Computed values

Compound	System	Method	Closest nonbonded contact between adsorbate O and surface C [Å]	Maximum adsorption-induced O–O bond length change [Å]
O2 adsorbed on a free sheet of graphene	coverage 0.77 per nm², intact	r2SCAN+rVV10	3.20	0.002